First-principles data

r2SCAN meta-GGA predicts that orthorhombic calcium hafnium oxide (100) (#62) (2 O termination above CaO) has an outer atoms move out from slab middle (O) of -0.29 Å.